Calculations on gaseous CaI2 (name: calcium diiodide) with binary-encounter-Bethe (BEB) theory on Hartree-Fock orbitals with an ωB97M-V threshold (remark: not checked against measurements) yield a maximum total electron ionization cross section σ_max of 15.1 Å² and an energy of the electron-impact ionisation cross-section maximum of 48 eV. Calculations on the reaction Ru(tmm)(CO)3 → C7H5O3Ru* + H* (by C-H scission; Ru(tmm)(CO)3 = tricarbonyl(trimethylenemethane)ruthenium) at a full inhibitor layer of trimethoxy(propyl)silane (bound by Si(nPr)(OMe)3 → SiC5H13O2* + CH2O* + ½ H2; 2.0 per nm²) on bare Mo(110) (1.54 nm² cell) with optB88-vdW//r2SCAN+rVV10 (remark: not checked against measurements) yield a reaction energy with the products still adsorbed, referenced to the separated reactants of -0.32 eV. With ωB97X-D3(BJ), we obtain for gaseous Ga(SiH2F)F2 a total dipole moment of 3.12 D. With LAK on r2SCAN geometries, we obtain for an O atom (bonded to 1 In and 2 Ga; 3.09 Å from the defect) at an O vacancy holding two H (charge +2; as one H on metal and a hydroxyl; the missing O was bonded to 1 In, 2 Ga and 1 Zn; nearest metals Zn at 1.8 Å, In at 2.0 Å, Ga at 2.4 Å, Ga at 2.8 Å and Ga at 3.2 Å) in a-In–Ga–Zn–O with cation ratio In:Ga:Zn = 1:2:1 (remark: such values missed their lab check; a learned potential made the glass; includes a lasting rearrangement of the glass) a C_Q(¹⁷O) of 5.20 MHz. Calculations on monoclinic (P21/c) ZrO2 with Y on 12.5% of the cation sites and compensating vacancies on 3.12% of the O sites, with the dopants filling adjacent cation planes in turn, normal to the polar phase's a axis (σ = 0, Zr₂₈Y₄O₆₂ supercell) with r2SCAN+rVV10 yield an average Bader charge of Y of 2.23 e, an average Bader charge of Zr of 2.67 e and an average Bader charge of O of -1.35 e. With HSE06 (partly with r2SCAN force constants) + T-matrix and Boltzmann transport, we obtain for a Na substitutional on Si in zinc-blende silicon carbide (neutral defect with 3 unpaired electrons, concentration 1 × 10²⁰ cm⁻³) (remark: the same calculation in r2SCAN missed its lab check; leaves out scattering by the defect's spin or reorientation; may not be converged in the phonon mesh; the change in the bonds probably reaches beyond the atoms calculated; from a small supercell, whose images affect the defect strongly) a phonon thermal conductivity at 300 K with the defect's mass mismatch but unchanged force constants of 523 W/(m K) and a lattice thermal conductivity at 300 K with defect scattering from force-constant changes only of 221 W/(m K). Calculations on Hf(NEtMe)4 adsorbed on Si(111), with one H on each top Si atom (0.65 intact molecules per nm²) with r2SCAN+rVV10 yield a d_min(H_ads···H_surf), nonbonded of 2.20 Å and a largest adsorption-induced change in Hf-N bond length of 0.013 Å. Calculations on isolated Ta atom on free-standing monolayer 1H-MoS₂ containing a tilt grain boundary of misorientation angle 21.8° made of 5- and 7-membered rings with Mo-Mo homoelemental bonds with r2SCAN+rVV10 (remark: this method missed its lab check) yield a binding energy at the most stable site, relative to the free atom (positive = bound) of 7.68 eV, an energy of the transition state for crossing the sheet, with the free atom as zero of -6.55 eV, a formation energy at the most stable site, referenced to bulk Ta of 0.63 eV, an E_TS for penetration vs. bulk Ta of 1.76 eV, a ΔE at the most stable site, relative to an adatom on the defect-free sheet of -4.56 eV and an energy change from an adatom on the pristine sheet to the transition state for crossing the sheet of -3.43 eV. With r2SCAN-D4//ωB97X-D3(BJ), we obtain for gaseous Hdmamp (name: 1-dimethylamino-2-methyl-2-propanol) an adiabatic ionization potential of 7.16 eV. With r2SCAN+rVV10, we obtain for Ti_S point defect in suspended monolayer 2H-WS₂ (remark: such values missed their lab check) a (+/0) level relative to the valence band maximum of 0.25 eV, a (+/0) level's depth below the conduction band minimum of 1.72 eV, a CTL (+1/0) w.r.t. vacuum of -5.70 eV, a (0/−) level relative to the valence band maximum of 2.08 eV, a (0/−) level's depth below the conduction band minimum of -0.11 eV and a CTL (0/-1) w.r.t. vacuum of -3.87 eV. With harmonic transition-state theory on rev-vdW-DF2, we obtain for IrCl(ads) → Ir(ads) + Cl(ads) on Si-covered Ir(111) (16.5 Si atoms/nm²) (1.03 nm² surface supercell) (remark: this method missed its lab check on clean surfaces' barriers; the surface itself rearranges; the layer rearranges into a lower form than its reference; an adsorbed state may be short-lived; the layer has a lower arrangement that the search missed; the saddle has no imaginary mode on a rigid slab; counts from the reactant's rearranged layer; the top may be too high, as its layer is in a higher form than the reactant's; the layer is metastable) a log₁₀ of the forward rate constant k_f (s⁻¹) at 200 °C of 7.8, a log₁₀ of the forward rate constant k_f (s⁻¹) at 300 °C of 8.6 and a log₁₀ of the forward rate constant k_f (s⁻¹) at 400 °C of 9.2. With B2GP-PLYP-D3(BJ)//ωB97X-D3(BJ), we obtain for the gas-phase dissociative ionization e⁻ + InCl2(OH) → InCl(OH) + Cl⁺ + 2 e⁻ (remark: not checked against measurements) a thermochemical threshold at 0 K of 16.53 eV. With RPBE//rev-vdW-DF2, we obtain for iodine adatom layer on the silicon-terminated CoSi₂(111) surface (1.12 nm² surface supercell) (remark: not checked against measurements) an average formation energy per adsorbate with respect to I2 gas, 6.3 adsorbates/nm² of -0.68 eV, an average formation energy per adsorbate with respect to I2 gas, 7.2 adsorbates/nm² of -0.58 eV and an average formation energy per adsorbate with respect to I2 gas, 8.1 adsorbates/nm² of -0.52 eV. Calculations on aqueous [Sn(NH2OH)(H2O)5]²⁺ (distorted pentagonal pyramidal, singlet, ligand bound by 1 O on N, protonated at amine N; ligand, in any protonation state: hydroxylamine) with ωB97M-V/SMD//B3LYP-D4 with no outer waters yield a Wiberg bond order from Sn to the ligand's O on N of 0.50, a lowest Sn–O(H2O) WBI of 0.13 and a largest Sn–water Wiberg bond order of 0.24. Calculations on a native Al interstitial in nickel monoaluminide [Pm3̄m] with RPBE + dilute-defect thermodynamics (remark: not checked against measurements; a host atom left its site as it relaxed; may not be converged with the cell's size; may depend on the cell's size) yield an effective defect formation energy in the stoichiometric compound at low temperature of 5.24 eV. With HSE06 on r2SCAN geometries, we obtain for an O atom (bonded to 3 In; to 4 In without the defect; 3.31 Å from the defect) at an O vacancy (charge +2; the missing O was bonded to 3 In and 1 Ga; nearest metals Ga at 2.1 Å, In at 2.5 Å, In at 2.5 Å, In at 2.7 Å and In at 3.3 Å) in a-In–Ga–Zn–O with cation ratio In:Ga:Zn = 3:1:1 (remark: such values missed their lab check; a learned potential made the glass) a C_Q(¹⁷O) of 4.48 MHz. Calculations on Mn at the Ir/TiN coincidence phase boundary with (111) planes facing each other and Ti-terminated TiN (Γ = 1/1.02 atoms/nm², 16:13 interface supercell, twisted by 13.9°, TiN lattice strained 0.8% and 0.8%) with r²SCAN (remark: this method missed its lab check; an idealized interface, with no sites tried inside the TiN; the conductor would break within itself first) yield a Δ(2γ_int) per solute atom in the Rice-Wang model, solute on the TiN fracture surface (negative = embrittling) of 1.41 eV and a ΔW_sep/A, solute on the TiN fracture surface of 0.22 J m-2. Calculations on the electron-induced breakup of a free TiH₂Cl₂ molecule into structurally rearranged TiH₂Cl⁺, a neutral chlorine atom and 2 outgoing electrons with CCSD(T)//ωB97X-D3(BJ) (remark: not checked against measurements; a large triples correction) yield a thermochemical threshold at 0 K of 12.07 eV. Calculations on C₂H₅* → CH₃CH* + H* on Rh(211) with RPBE//rev-vdW-DF2 yield an activation energy from the adsorbed reactant of 0.33 eV. Calculations on gaseous AsO2Br (name: bromodioxoarsenic) with r2SCAN-D4//ωB97X-D3(BJ) (remark: not checked against measurements) yield a vertical ionisation energy (VIE) of 11.28 eV, an adiabatic ionization potential of 11.11 eV, a VEA of 1.57 eV, an electron affinity E(optimized neutral) − E(optimized anion) of 3.12 eV and a negative-ion vertical detachment energy of 3.95 eV. With LAK on r2SCAN geometries, we obtain for a Zn atom (bonded to 4 O; 3.77 Å from the defect) at an O vacancy holding one H (charge -1; as H on metal; the missing O was bonded to 1 In, 1 Ga and 1 Zn; nearest metals Ga at 1.8 Å, Zn at 2.1 Å, In at 2.6 Å, Zn at 2.7 Å and Zn at 3.3 Å) in amorphous InGaZnO₄ (remark: such values missed their lab check; a learned potential made the glass; it may ionize in a larger cell; metals trap two of the electrons, and in HSE06 such forms are almost never as stable as charge +1; includes a lasting rearrangement of the glass; the sign means little, as η is near 1) a nuclear quadrupole coupling constant C_Q of ⁶⁷Zn of -16.0 MHz. With PBE0-D3(BJ)/SMD//B3LYP-D4, we obtain for hydrolytic Si–O cleavage facilitated by aqueous H₂PO₄⁻ in a Si(OSiH₃)₂F-OSiH₃ cluster representing SiO₂ (associative attack at 1 molar etchant, with 3 more water molecules included explicitly) (remark: this method missed its lab check; in ωB97M-V/SMD it lies below a neighboring minimum, so is no barrier from that side) a Gibbs energy ΔG of transition state 3 (hydrogen transfer step) with respect to infinitely separated reactants at 25 °C of 39.1 kJ mol⁻¹. Calculations on an O atom (bonded to 3 Ga at 1.84 to 1.96 Å) (the lower in coupling of 2 such) in amorphous Ga-Zn oxide (Ga:Zn = 5:1) (defect-free, quenched sample 2) with LAK on r2SCAN geometries (remark: such values missed their lab check; a learned potential made the glass) yield a C_Q(¹⁷O) of 4.42 MHz. Calculations on COH* → OH* + C* on Si-terminated PtSi(011) (b < a < c setting) with harmonic transition-state theory on optB88-vdW//rev-vdW-DF2 (remark: the same calculation in rev-vdW-DF2 missed its lab check on barriers) yield a log10 of the reverse rate constant in s⁻¹ at 300 °C, per site at unit coverages of -6.4. With transition-state theory on r2SCAN+rVV10, we obtain for the reaction MoOCl4 → MoOCl3* + Cl* at a full inhibitor layer of 3-hexyne (bound by hexyne → C6H9* + ½ H2; 3.4 per nm²) on clean (110) surface of tungsten (supercell area 1.48 nm², p_gas = 10 Pa) (remark: not checked against measurements; each molecule is taken to wait as the bound ion; its electronic state is in doubt; the adsorbed precursor is ionized, so this holds only at about one per cell; with estimated vibrations) an Arrhenius activation energy at 400 °C, relative to the adsorbed state of 1.27 eV, a log10 of the attempt frequency for reaction from the adsorbed state in s⁻¹ at 400 °C of 11.8, a common logarithm of the forward reaction rate coefficient (per second, from the adsorbed state) at 400 °C of 2.3 and a log10 of the forward turnover frequency in s⁻¹ at 400 °C, neglecting the reverse reaction of 1.7. With CCSD(T)//PBE0-D3(BJ), we obtain for the gas-phase reaction Sr(NMe2)2 → SrH(NMe2) + MeN=CH2 (remark: not checked against measurements) a ΔH_rxn at 298 K of 162.5 kJ mol⁻¹. With PBEsol, we obtain for the Ruddlesden-Popper form of Ca₃Ti₂O₇ ((001) film at +2% biaxial strain, space group Cmc21, the ideal Ruddlesden-Popper cell's axes a ≤ b, single domain at 0 K and fixed strain) (remark: the same calculation in r2SCAN+rVV10 missed its lab check; the cell is polar, so this may be a frozen ferroelectric's response) a smallest principal component of the static permittivity tensor of 23.2, an intermediate principal value of the static permittivity tensor of 49.9 and a max. principal static k-value of 63.1. Calculations on the formation of PtH(CH₃)₂(NH₂)(CO)₂ from Pt(CH₃)₂(CO)₂ and NH₃ by gas-phase oxidative addition with ωB97M-V//ωB97X-D3(BJ) yield an Eckart-barrier tunneling enhancement factor at the highest saddle point at 100 °C of 4.3, an Eckart-barrier tunneling enhancement factor at the highest saddle point at 200 °C of 2.3, an Eckart-barrier tunneling enhancement factor at the highest saddle point at 300 °C of 1.7 and an Eckart-barrier tunneling enhancement factor at the highest saddle point at 400 °C of 1.5. With r2SCAN+rVV10, we obtain for polar orthorhombic ZrO₂ with Ti substituting for 6.25% of the cations ((111)-oriented film at -1% biaxial strain, single Zr₃₀Ti₂O₆₄ special quasirandom structure) a cell volume normalised by the number of cation sites of 33.18 Å^3, a mean polar displacement of the anions from their fluorite sites of 0.295 Å and an average in-plane stress (positive = tensile, negative = compressive) of -3.9 GPa. With ωB97M-V without VV10//ωB97X-D3(BJ), we obtain for gaseous SnH(NH2)3 (name: triamidohydridotin) a permanent dipole moment of 1.02 D. With r²SCAN, we obtain for As migration by the interstitial mechanism in Si2N2O [Cmc21] (path: the lowest for long-range travel along one line, charge -1) (remark: a rival form or path lies close; it may have changed its form; not checked against measurements) a migration energy E_m at ΔV/V_0 = -1.5% (hydrostatic) of 0.917 eV, a diffusion barrier at -2% equibiaxial strain in the (001) plane of 1.054 eV and a diffusion barrier at +2% equibiaxial strain in the (001) plane of 0.580 eV. Calculations on perovskite NaTaO3 ((001) film at -3% biaxial strain, space group Pna21) with r2SCAN+rVV10 (remark: not checked against measurements) yield an effective coordination number (ECN) of tantalum of 5.9, a maximum displacement of tantalum atoms from their ideal sites of 0.07 Å and a maximum displacement of oxygen atoms from their ideal sites of 0.55 Å.